Calculated properties

Crystal; Symmetry; Method; Computed layer band gap [eV]
HfVCl6; P-31c, No. 163; hybrid DFT (HSE06); 3.28
TeSe2; C2/m; hybrid DFT (HSE06); 2.05
Na2SrP2S6·8H2O; C2/c, No. 15; hybrid DFT (HSE06); 4.27
Ca2FeCoB2; P-4m2, No. 115; r2SCAN+rVV10; 0.00
HgUO2(TeO3)2; C2/m, No. 12; hybrid DFT (HSE06); 4.31
CuS2Cl; P21/c; hybrid DFT (HSE06); 1.97
Sc2Se3 (scandium(III) selenide); R-3m, No. 166; hybrid DFT (HSE06); 2.30
CdBr2 (cadmium bromide); R-3m, No. 166; hybrid DFT (HSE06); 4.57
Nb7Se12; C2/m; r2SCAN+rVV10; 0.00
Pb2Sb2Te5; P-3m1, No. 164; hybrid DFT (HSE06); 1.12
AlTeSe4; P2/m, No. 10; r2SCAN+rVV10; 0.00
Co(AsF6)2 (cobalt(II) hexafluoroarsenate); P-1, No. 2; hybrid DFT (HSE06); 5.28